Simulation summary

r²SCAN+rVV10 predicts that tricarbonyl(cycloheptatriene)molybdenum adsorbed on a full inhibitor layer of ethanol (bound by EtOH → C2H5O* + ½ H2; 6.7 per nm²) on bare W(110) (1.48 nm² cell) (remark: not checked against measurements) has a molecular ΔE_ads (negative for binding) of -0.63 eV. optB88-vdW//r²SCAN+rVV10 gives Mo(CO)6 adsorbed on a full inhibitor layer of thiophene (bound by thiophene → C4H3S* + ½ H2; 3.9 per nm²) on clean (100)-oriented TiN surface (A = 1.78 nm² per cell) (remark: not checked against measurements; its electronic state is in doubt) a molecular ΔE_ads (negative for binding) of -0.67 eV. ωB97M-V//r²SCAN+rVV10 predicts that HfCl4 adsorbed on a full inhibitor layer of butanethiol (bound by BuSH + NH2* → C4H9S* + NH3; 3.8 per nm²) on aminated monoclinic HfO2(001), with 3.8 bridging NH2 and 3.8 bridging OH per nm² (1.06 nm² cell) (remark: not checked against measurements; the slab has a lower form) has a molecular ΔE_ads (negative for binding) of -0.40 eV. optB88-vdW//r²SCAN+rVV10 gives bis(cyclopentadienyl)cobalt adsorbed on a full inhibitor layer of acetic acid (bound by AcOH → C2H3O2* + ½ H2; 7.6 per nm²), less one molecule per cell, on bare Ru(0001) surface (A = 1.57 nm² per cell) (remark: not checked against measurements) a molecular ΔE_ads (negative for binding) of -0.55 eV. ωB97M-V//r²SCAN+rVV10 gives TiBr4 adsorbed on a full inhibitor layer of (dimethylamino)trimethylsilane (bound by SiMe3(NMe2) + H* → SiC3H9* + C2H7N; 2.8 per nm²), less one molecule per cell, on amorphous SiO2 with 4.1 OH per nm² (1.45 nm² cell) (remark: not checked against measurements; one patch of a glass that a learned potential made; the slab has a lower form) a molecular ΔE_ads (negative for binding) of -0.59 eV.